Relaxed structures from a DFT study of these cases:
- a 2-atom Al cluster on W(110), with half a layer of O in threefold hollows (2×1)
- a single Al adatom on W(110), with half a layer of O in threefold hollows (2×1)
- a 3-atom Al cluster on W(110), with half a layer of O in threefold hollows (2×1)

They can include metastable forms and reference structures, such as a clean host or a free molecule. Learned potentials proposed many of the starting structures, and made any amorphous part.

A slab (AlO8W64), relaxed in r2SCAN+rVV10 with the first 32 atoms held:
73
Lattice="10.9511 0 0 -3.6504 10.3248 0 0 0 26.4" pbc="T T F"
W 0.913 1.291 2
W 3.65 1.291 2
W 6.388 1.291 2
W 9.126 1.291 2
W 0 3.872 2
W 2.738 3.872 2
W 5.476 3.872 2
W 8.213 3.872 2
W -0.913 6.453 2
W 1.825 6.453 2
W 4.563 6.453 2
W 7.301 6.453 2
W -1.825 9.034 2
W 0.913 9.034 2
W 3.65 9.034 2
W 6.388 9.034 2
W 0 0 4.235
W 2.738 0 4.235
W 5.476 0 4.235
W 8.213 0 4.235
W -0.913 2.581 4.235
W 1.825 2.581 4.235
W 4.563 2.581 4.235
W 7.301 2.581 4.235
W -1.825 5.162 4.235
W 0.913 5.162 4.235
W 3.65 5.162 4.235
W 6.388 5.162 4.235
W -2.738 7.744 4.235
W 0 7.744 4.235
W 2.738 7.744 4.235
W 5.476 7.744 4.235
W 0.911 1.301 6.5
W 3.634 1.304 6.461
W 6.377 1.301 6.488
W 9.114 1.307 6.456
W -0.008 3.885 6.498
W 2.718 3.887 6.46
W 5.464 3.877 6.492
W 8.196 3.887 6.452
W -0.925 6.468 6.509
W 1.81 6.47 6.474
W 4.55 6.453 6.479
W 7.29 6.465 6.46
W -1.835 9.046 6.51
W 0.897 9.045 6.459
W 3.635 9.036 6.485
W 6.37 9.049 6.463
W 5.393 0.079 8.663
W 10.826 0.073 8.723
W 1.837 2.549 8.71
W 7.314 2.554 8.706
W 4.46 2.663 8.662
W 9.938 2.682 8.652
W 0.921 5.132 8.725
W 6.404 5.123 8.708
W 3.546 5.242 8.657
W 9.024 5.249 8.666
W 0.026 7.719 8.722
W 5.471 7.671 8.66
W 8.088 7.838 8.714
W 2.649 7.868 8.667
W -0.901 10.298 8.713
W 4.541 10.312 8.676
O 5.888 3.481 9.848
O 4.978 6.019 9.848
O 1.372 0.923 9.869
O 6.819 0.927 9.861
O 0.419 3.485 9.855
O -0.5 6.071 9.863
O -1.375 8.645 9.873
O 4.276 8.657 10.047
Al 5.905 9.218 10.853

A slab (AlO8W64), relaxed in r2SCAN+rVV10 with the first 32 atoms held:
73
Lattice="10.9511 0 0 -3.6504 10.3248 0 0 0 26.4" pbc="T T F"
W 0.913 1.291 2
W 3.65 1.291 2
W 6.388 1.291 2
W 9.126 1.291 2
W 0 3.872 2
W 2.738 3.872 2
W 5.476 3.872 2
W 8.213 3.872 2
W -0.913 6.453 2
W 1.825 6.453 2
W 4.563 6.453 2
W 7.301 6.453 2
W -1.825 9.034 2
W 0.913 9.034 2
W 3.65 9.034 2
W 6.388 9.034 2
W 0 0 4.235
W 2.738 0 4.235
W 5.476 0 4.235
W 8.213 0 4.235
W -0.913 2.581 4.235
W 1.825 2.581 4.235
W 4.563 2.581 4.235
W 7.301 2.581 4.235
W -1.825 5.162 4.235
W 0.913 5.162 4.235
W 3.65 5.162 4.235
W 6.388 5.162 4.235
W -2.738 7.744 4.235
W 0 7.744 4.235
W 2.738 7.744 4.235
W 5.476 7.744 4.235
W 0.898 1.292 6.487
W 3.634 1.305 6.463
W 6.38 1.302 6.511
W 9.111 1.3 6.46
W -0.01 3.882 6.489
W 2.727 3.887 6.458
W 5.474 3.88 6.503
W 8.198 3.884 6.462
W -0.923 6.458 6.493
W 1.809 6.467 6.454
W 4.556 6.465 6.498
W 7.282 6.467 6.46
W -1.838 9.034 6.48
W 0.903 9.045 6.46
W 3.64 9.048 6.509
W 6.374 9.05 6.475
W 5.354 0.092 8.711
W 10.866 0.126 8.669
W 1.805 2.568 8.676
W 7.315 2.553 8.713
W 4.439 2.65 8.729
W 9.959 2.659 8.664
W 0.929 5.135 8.705
W 6.403 5.128 8.711
W 9.024 5.244 8.662
W 3.553 5.261 8.653
W 0.02 7.704 8.707
W 5.488 7.712 8.724
W 2.639 7.828 8.667
W 8.112 7.822 8.658
W -0.913 10.254 8.663
W 4.593 10.299 8.722
O -0.495 6.062 9.846
O -1.407 8.601 9.847
O 6.84 0.9 9.87
O 0.434 3.509 9.861
O 5.937 3.503 9.871
O 4.986 6.066 9.856
O 4.068 8.651 9.863
O 1.531 0.908 10.049
Al 3.146 1.479 10.871

A slab (AlO8W64), relaxed in RPBE with the first 32 atoms held:
73
Lattice="10.9511 0 0 -3.6504 10.3248 0 0 0 26.4" pbc="T T F"
W 0.913 1.291 2
W 3.65 1.291 2
W 6.388 1.291 2
W 9.126 1.291 2
W 0 3.872 2
W 2.738 3.872 2
W 5.476 3.872 2
W 8.213 3.872 2
W -0.913 6.453 2
W 1.825 6.453 2
W 4.563 6.453 2
W 7.301 6.453 2
W -1.825 9.034 2
W 0.913 9.034 2
W 3.65 9.034 2
W 6.388 9.034 2
W 0 0 4.235
W 2.738 0 4.235
W 5.476 0 4.235
W 8.213 0 4.235
W -0.913 2.581 4.235
W 1.825 2.581 4.235
W 4.563 2.581 4.235
W 7.301 2.581 4.235
W -1.825 5.162 4.235
W 0.913 5.162 4.235
W 3.65 5.162 4.235
W 6.388 5.162 4.235
W -2.738 7.744 4.235
W 0 7.744 4.235
W 2.738 7.744 4.235
W 5.476 7.744 4.235
W 0.897 1.293 6.53
W 3.633 1.306 6.511
W 9.108 1.301 6.504
W -0.01 3.88 6.536
W 2.725 3.887 6.505
W 8.196 3.885 6.506
W -0.924 6.458 6.541
W 1.807 6.468 6.498
W 4.556 6.463 6.545
W 7.28 6.466 6.504
W -1.837 9.036 6.529
W 0.899 9.047 6.507
W 6.372 9.049 6.519
W 6.38 1.301 6.558
W 5.471 3.877 6.551
W 3.639 9.047 6.556
W 9.952 2.662 8.747
W 9.02 5.249 8.746
W 3.548 5.267 8.738
W 8.107 7.826 8.741
W 5.351 0.095 8.798
W 10.857 0.125 8.751
W 1.801 2.567 8.77
W 7.303 2.562 8.8
W 4.437 2.655 8.82
W 0.918 5.14 8.79
W 6.391 5.137 8.798
W 0.005 7.713 8.793
W 5.475 7.719 8.809
W 2.633 7.832 8.752
W -0.923 10.27 8.76
W 4.579 10.306 8.806
O 6.84 0.908 9.998
O 0.43 3.511 9.983
O 5.938 3.512 10.003
O -0.497 6.066 9.972
O 4.982 6.072 9.984
O -1.415 8.606 9.976
O 4.065 8.655 9.99
O 1.521 0.913 10.186
Al 3.157 1.503 11.042

A slab (AlO8W64), relaxed in PBEsol with the first 32 atoms held:
73
Lattice="10.9511 0 0 -3.6504 10.3248 0 0 0 26.4" pbc="T T F"
W 0.913 1.291 2
W 3.65 1.291 2
W 6.388 1.291 2
W 9.126 1.291 2
W 0 3.872 2
W 2.738 3.872 2
W 5.476 3.872 2
W 8.213 3.872 2
W -0.913 6.453 2
W 1.825 6.453 2
W 4.563 6.453 2
W 7.301 6.453 2
W -1.825 9.034 2
W 0.913 9.034 2
W 3.65 9.034 2
W 6.388 9.034 2
W 0 0 4.235
W 2.738 0 4.235
W 5.476 0 4.235
W 8.213 0 4.235
W -0.913 2.581 4.235
W 1.825 2.581 4.235
W 4.563 2.581 4.235
W 7.301 2.581 4.235
W -1.825 5.162 4.235
W 0.913 5.162 4.235
W 3.65 5.162 4.235
W 6.388 5.162 4.235
W -2.738 7.744 4.235
W 0 7.744 4.235
W 2.738 7.744 4.235
W 5.476 7.744 4.235
W 9.11 1.301 6.45
W 2.725 3.889 6.449
W 1.808 6.469 6.444
W 7.28 6.467 6.449
W 0.896 1.292 6.472
W 3.631 1.305 6.45
W 6.379 1.302 6.496
W -0.011 3.882 6.476
W 5.471 3.881 6.486
W 8.196 3.885 6.451
W -0.925 6.458 6.479
W 4.554 6.466 6.484
W -1.84 9.034 6.465
W 0.9 9.046 6.451
W 3.638 9.05 6.496
W 6.373 9.051 6.465
W 9.957 2.666 8.643
W 3.554 5.274 8.634
W 9.025 5.251 8.64
W 2.639 7.837 8.648
W 8.112 7.828 8.634
W -0.923 10.256 8.639
W 5.354 0.102 8.691
W 10.867 0.13 8.652
W 1.798 2.568 8.655
W 7.306 2.556 8.686
W 4.443 2.661 8.699
W 0.921 5.137 8.68
W 6.393 5.133 8.685
W 0.01 7.708 8.681
W 5.477 7.716 8.697
W 4.585 10.303 8.696
O 6.845 0.903 9.848
O 0.437 3.508 9.838
O 5.94 3.503 9.848
O -0.49 6.063 9.825
O 4.994 6.069 9.836
O -1.402 8.603 9.826
O 4.076 8.655 9.842
O 1.52 0.91 10.017
Al 3.178 1.482 10.827

A slab (Al2O8W64), relaxed in r2SCAN+rVV10 with the first 32 atoms held:
74
Lattice="10.9511 0 0 -3.6504 10.3248 0 0 0 26.4" pbc="T T F"
W 0.913 1.291 2
W 3.65 1.291 2
W 6.388 1.291 2
W 9.126 1.291 2
W 0 3.872 2
W 2.738 3.872 2
W 5.476 3.872 2
W 8.213 3.872 2
W -0.913 6.453 2
W 1.825 6.453 2
W 4.563 6.453 2
W 7.301 6.453 2
W -1.825 9.034 2
W 0.913 9.034 2
W 3.65 9.034 2
W 6.388 9.034 2
W 0 0 4.235
W 2.738 0 4.235
W 5.476 0 4.235
W 8.213 0 4.235
W -0.913 2.581 4.235
W 1.825 2.581 4.235
W 4.563 2.581 4.235
W 7.301 2.581 4.235
W -1.825 5.162 4.235
W 0.913 5.162 4.235
W 3.65 5.162 4.235
W 6.388 5.162 4.235
W -2.738 7.744 4.235
W 0 7.744 4.235
W 2.738 7.744 4.235
W 5.476 7.744 4.235
W 7.298 6.47 6.447
W 0.906 1.295 6.495
W 3.639 1.305 6.465
W 6.373 1.299 6.511
W 9.107 1.306 6.461
W -0.019 3.883 6.506
W 2.717 3.87 6.452
W 5.464 3.862 6.465
W 8.2 3.88 6.469
W -0.917 6.462 6.52
W 1.813 6.461 6.457
W 4.544 6.47 6.451
W -1.814 9.047 6.497
W 0.907 9.038 6.474
W 3.637 9.044 6.493
W 6.377 9.043 6.47
W 3.53 5.198 8.626
W 6.324 5.157 8.572
W 5.391 0.077 8.676
W 10.87 0.105 8.661
W 1.833 2.534 8.713
W 7.314 2.571 8.743
W 4.457 2.665 8.671
W 9.924 2.667 8.674
W 0.913 5.12 8.717
W 9.006 5.29 8.749
W 0.043 7.72 8.723
W 5.517 7.732 8.661
W 2.73 7.759 8.686
W 8.136 7.817 8.733
W -0.887 10.28 8.715
W 4.591 10.312 8.71
O 1.344 0.893 9.865
O 6.826 0.882 9.86
O 0.409 3.468 9.859
O -0.419 6.062 9.889
O -1.308 8.677 9.902
O 4.142 8.656 9.852
O 5.972 3.425 10.032
Al 7.018 6.507 10.746
Al 4.958 4.745 10.855
O 6.041 5.637 11.869

A slab (Al2O8W64), relaxed in RPBE with the first 32 atoms held:
74
Lattice="10.9511 0 0 -3.6504 10.3248 0 0 0 26.4" pbc="T T F"
W 0.913 1.291 2
W 3.65 1.291 2
W 6.388 1.291 2
W 9.126 1.291 2
W 0 3.872 2
W 2.738 3.872 2
W 5.476 3.872 2
W 8.213 3.872 2
W -0.913 6.453 2
W 1.825 6.453 2
W 4.563 6.453 2
W 7.301 6.453 2
W -1.825 9.034 2
W 0.913 9.034 2
W 3.65 9.034 2
W 6.388 9.034 2
W 0 0 4.235
W 2.738 0 4.235
W 5.476 0 4.235
W 8.213 0 4.235
W -0.913 2.581 4.235
W 1.825 2.581 4.235
W 4.563 2.581 4.235
W 7.301 2.581 4.235
W -1.825 5.162 4.235
W 0.913 5.162 4.235
W 3.65 5.162 4.235
W 6.388 5.162 4.235
W -2.738 7.744 4.235
W 0 7.744 4.235
W 2.738 7.744 4.235
W 5.476 7.744 4.235
W 0.906 1.294 6.543
W 3.636 1.304 6.509
W 9.105 1.307 6.507
W 2.717 3.872 6.496
W 5.465 3.863 6.51
W 8.197 3.88 6.516
W 1.811 6.462 6.502
W 4.544 6.469 6.492
W 7.298 6.471 6.494
W -1.816 9.044 6.545
W 0.905 9.04 6.519
W 3.637 9.043 6.541
W 6.377 9.045 6.514
W 6.372 1.299 6.561
W -0.019 3.882 6.556
W -0.917 6.461 6.57
W 10.866 0.112 8.745
W 3.529 5.204 8.712
W 6.318 5.168 8.665
W 5.509 7.737 8.743
W 5.387 0.08 8.76
W 1.824 2.542 8.802
W 7.301 2.581 8.838
W 4.455 2.669 8.754
W 9.919 2.671 8.76
W 0.904 5.129 8.805
W 9.002 5.291 8.834
W 0.035 7.727 8.811
W 2.724 7.765 8.768
W 8.136 7.826 8.825
W -0.898 10.286 8.803
W 4.58 10.317 8.797
O 1.341 0.899 9.993
O 6.823 0.883 9.991
O 0.406 3.472 9.987
O -0.42 6.069 10.019
O 4.141 8.649 9.979
O -1.303 8.686 10.037
O 5.964 3.432 10.17
Al 7.011 6.539 10.881
Al 4.932 4.788 10.99
O 6.011 5.696 12.046

A slab (Al2O8W64), relaxed in PBEsol with the first 32 atoms held:
74
Lattice="10.9511 0 0 -3.6504 10.3248 0 0 0 26.4" pbc="T T F"
W 0.913 1.291 2
W 3.65 1.291 2
W 6.388 1.291 2
W 9.126 1.291 2
W 0 3.872 2
W 2.738 3.872 2
W 5.476 3.872 2
W 8.213 3.872 2
W -0.913 6.453 2
W 1.825 6.453 2
W 4.563 6.453 2
W 7.301 6.453 2
W -1.825 9.034 2
W 0.913 9.034 2
W 3.65 9.034 2
W 6.388 9.034 2
W 0 0 4.235
W 2.738 0 4.235
W 5.476 0 4.235
W 8.213 0 4.235
W -0.913 2.581 4.235
W 1.825 2.581 4.235
W 4.563 2.581 4.235
W 7.301 2.581 4.235
W -1.825 5.162 4.235
W 0.913 5.162 4.235
W 3.65 5.162 4.235
W 6.388 5.162 4.235
W -2.738 7.744 4.235
W 0 7.744 4.235
W 2.738 7.744 4.235
W 5.476 7.744 4.235
W 2.717 3.871 6.441
W 5.462 3.861 6.448
W 1.811 6.463 6.446
W 4.543 6.471 6.441
W 7.299 6.472 6.434
W 0.905 1.296 6.481
W 3.637 1.305 6.454
W 6.371 1.299 6.497
W 9.106 1.307 6.452
W -0.02 3.884 6.494
W 8.198 3.881 6.46
W -0.916 6.462 6.505
W -1.815 9.047 6.48
W 0.906 9.04 6.463
W 3.635 9.044 6.48
W 6.377 9.046 6.459
W 6.318 5.16 8.549
W 10.871 0.117 8.642
W 4.46 2.673 8.648
W 3.529 5.202 8.61
W 5.509 7.735 8.635
W 5.392 0.084 8.653
W 1.825 2.538 8.69
W 7.306 2.575 8.718
W 9.926 2.675 8.654
W 0.908 5.124 8.692
W 9.009 5.296 8.724
W 0.033 7.722 8.696
W 2.73 7.764 8.663
W 8.14 7.829 8.704
W -0.897 10.283 8.689
W 4.584 10.314 8.685
O 1.353 0.896 9.845
O 6.831 0.886 9.838
O 0.418 3.472 9.84
O 4.146 8.658 9.83
O -0.421 6.064 9.866
O -1.309 8.676 9.879
O 5.976 3.433 10.001
Al 7.032 6.509 10.712
Al 4.953 4.771 10.833
O 6.046 5.659 11.86

A slab (Al3O8W64), relaxed in r2SCAN+rVV10 with the first 32 atoms held:
75
Lattice="10.9511 0 0 -3.6504 10.3248 0 0 0 26.4" pbc="T T F"
W 0.913 1.291 2
W 3.65 1.291 2
W 6.388 1.291 2
W 9.126 1.291 2
W 0 3.872 2
W 2.738 3.872 2
W 5.476 3.872 2
W 8.213 3.872 2
W -0.913 6.453 2
W 1.825 6.453 2
W 4.563 6.453 2
W 7.301 6.453 2
W -1.825 9.034 2
W 0.913 9.034 2
W 3.65 9.034 2
W 6.388 9.034 2
W 0 0 4.235
W 2.738 0 4.235
W 5.476 0 4.235
W 8.213 0 4.235
W -0.913 2.581 4.235
W 1.825 2.581 4.235
W 4.563 2.581 4.235
W 7.301 2.581 4.235
W -1.825 5.162 4.235
W 0.913 5.162 4.235
W 3.65 5.162 4.235
W 6.388 5.162 4.235
W -2.738 7.744 4.235
W 0 7.744 4.235
W 2.738 7.744 4.235
W 5.476 7.744 4.235
W 0.915 1.291 6.45
W 3.635 1.308 6.468
W 6.378 1.302 6.513
W 9.112 1.3 6.452
W -0.022 3.877 6.465
W 2.732 3.888 6.454
W 5.473 3.881 6.519
W 8.201 3.879 6.46
W -0.924 6.462 6.507
W 1.808 6.47 6.465
W 4.578 6.465 6.482
W 7.299 6.45 6.474
W -1.82 9.034 6.492
W 3.644 9.045 6.497
W 6.38 9.043 6.457
W 0.89 9.055 6.474
W 10.851 0.034 8.607
W 1.752 2.564 8.642
W 9.999 2.579 8.602
W 2.717 0.034 8.719
W 5.375 0.106 8.679
W 7.331 2.538 8.716
W 4.443 2.673 8.734
W 6.435 5.11 8.73
W -1.83 5.174 8.689
W 0.955 5.154 8.687
W 3.584 5.281 8.684
W 5.493 7.673 8.713
W 0.026 7.755 8.736
W 2.65 7.846 8.67
W 8.107 7.795 8.665
W 4.571 10.264 8.719
O 6.817 0.881 9.862
O 5.945 3.449 9.877
O -0.426 6.061 9.863
O 5.083 6.056 9.906
O 4.088 8.625 9.871
O -1.183 8.616 10.1
Al 2.495 4.038 10.71
Al -2.651 9.351 10.843
Al 1.718 1.613 11.257
O 1.263 0.171 12.063
O 2.251 3.034 12.068

A slab (Al3O8W64), relaxed in RPBE with the first 32 atoms held:
75
Lattice="10.9511 0 0 -3.6504 10.3248 0 0 0 26.4" pbc="T T F"
W 0.913 1.291 2
W 3.65 1.291 2
W 6.388 1.291 2
W 9.126 1.291 2
W 0 3.872 2
W 2.738 3.872 2
W 5.476 3.872 2
W 8.213 3.872 2
W -0.913 6.453 2
W 1.825 6.453 2
W 4.563 6.453 2
W 7.301 6.453 2
W -1.825 9.034 2
W 0.913 9.034 2
W 3.65 9.034 2
W 6.388 9.034 2
W 0 0 4.235
W 2.738 0 4.235
W 5.476 0 4.235
W 8.213 0 4.235
W -0.913 2.581 4.235
W 1.825 2.581 4.235
W 4.563 2.581 4.235
W 7.301 2.581 4.235
W -1.825 5.162 4.235
W 0.913 5.162 4.235
W 3.65 5.162 4.235
W 6.388 5.162 4.235
W -2.738 7.744 4.235
W 0 7.744 4.235
W 2.738 7.744 4.235
W 5.476 7.744 4.235
W 0.916 1.291 6.494
W 3.634 1.309 6.513
W 9.112 1.299 6.496
W -0.021 3.876 6.508
W 2.731 3.888 6.501
W 8.198 3.879 6.504
W 1.806 6.471 6.511
W 4.576 6.463 6.53
W 7.296 6.451 6.519
W -1.819 9.034 6.537
W 3.645 9.043 6.545
W 6.379 9.044 6.501
W 0.887 9.054 6.521
W 6.378 1.299 6.562
W 5.472 3.881 6.569
W -0.925 6.461 6.556
W 10.855 0.03 8.691
W 1.747 2.569 8.739
W 9.993 2.577 8.684
W 8.104 7.789 8.749
W 2.706 0.041 8.814
W 5.369 0.107 8.762
W 7.323 2.54 8.802
W 4.441 2.678 8.824
W 6.426 5.112 8.819
W 0.944 5.159 8.769
W 9.113 5.171 8.771
W 3.581 5.282 8.776
W 5.483 7.674 8.803
W 0.013 7.764 8.832
W 2.642 7.853 8.754
W 4.565 10.268 8.807
O 6.815 0.881 9.987
O 5.946 3.453 10.007
O -0.43 6.049 9.993
O 5.086 6.059 10.04
O 4.085 8.627 9.998
O -1.13 8.654 10.264
Al 2.473 4.058 10.842
Al -2.683 9.334 10.969
Al 1.613 1.636 11.395
O 1.152 0.177 12.22
O 2.154 3.075 12.232

A slab (Al3O8W64), relaxed in PBEsol with the first 32 atoms held:
75
Lattice="10.9511 0 0 -3.6504 10.3248 0 0 0 26.4" pbc="T T F"
W 0.913 1.291 2
W 3.65 1.291 2
W 6.388 1.291 2
W 9.126 1.291 2
W 0 3.872 2
W 2.738 3.872 2
W 5.476 3.872 2
W 8.213 3.872 2
W -0.913 6.453 2
W 1.825 6.453 2
W 4.563 6.453 2
W 7.301 6.453 2
W -1.825 9.034 2
W 0.913 9.034 2
W 3.65 9.034 2
W 6.388 9.034 2
W 0 0 4.235
W 2.738 0 4.235
W 5.476 0 4.235
W 8.213 0 4.235
W -0.913 2.581 4.235
W 1.825 2.581 4.235
W 4.563 2.581 4.235
W 7.301 2.581 4.235
W -1.825 5.162 4.235
W 0.913 5.162 4.235
W 3.65 5.162 4.235
W 6.388 5.162 4.235
W -2.738 7.744 4.235
W 0 7.744 4.235
W 2.738 7.744 4.235
W 5.476 7.744 4.235
W 0.914 1.291 6.438
W 9.112 1.301 6.442
W 2.734 3.888 6.441
W 8.2 3.879 6.449
W 6.379 9.042 6.445
W 3.637 1.307 6.456
W 6.376 1.301 6.501
W -0.023 3.877 6.455
W 5.472 3.882 6.505
W 7.297 6.449 6.459
W -0.926 6.462 6.494
W 1.807 6.472 6.455
W 4.577 6.467 6.464
W -1.82 9.034 6.478
W 3.643 9.046 6.483
W 0.887 9.056 6.464
W 10.851 0.037 8.587
W 1.749 2.568 8.614
W 9.998 2.576 8.587
W 8.113 7.794 8.638
W 2.707 0.04 8.701
W 5.372 0.11 8.659
W 7.326 2.538 8.691
W 4.444 2.68 8.713
W 6.429 5.112 8.703
W 0.949 5.155 8.655
W 9.119 5.174 8.664
W 3.588 5.29 8.659
W 5.484 7.676 8.686
W 0.021 7.755 8.71
W 2.652 7.857 8.65
W 4.566 10.266 8.695
O 6.821 0.881 9.839
O 5.947 3.453 9.85
O -0.417 6.058 9.836
O 5.091 6.056 9.883
O 4.095 8.627 9.851
O -1.194 8.612 10.059
Al 2.501 4.044 10.676
Al -2.679 9.356 10.812
Al 1.703 1.605 11.218
O 2.213 3.042 12.039
O 1.256 0.164 12.052
